| formula | system | method | remark | ΔE$_{B}$(F 1s) relative to gas-phase C$_{4}$F$_{6}$, F bonded to C at 1.31 Å [eV] |
|---|---|---|---|---|
| clean monoclinic HfO$_{2}$($\bar{1}$11) slab | F atom (in C4F5; bonded to C; F-C 1.30 Å; one of 2 alike) of reacted hexafluorobutadiene (split into C4F5 (on Hf and O) and F (on Hf)), surface coverage 0.76 nm⁻² | HSE06 ΔSCF on r2SCAN+rVV10 geometries | not checked against measurements; other products may be lower | -1.15 |